r2SCAN predicts that gamma-TeO2 (space group P212121) has a heat of formation of -1.1 eV/atom. Measurements on TeO2 (P41212) find a formation enthalpy of -78 kcal/mol, or -1.13 eV/atom (298 K).
HSE06 predicts that a (100)-oriented surface of tetragonal LaAgGa2Al (space group I-4m2) (8.5 Å thick film) has an average DOS within approximately ±0.2 eV of the Fermi level of 0.335 states/eV per atom.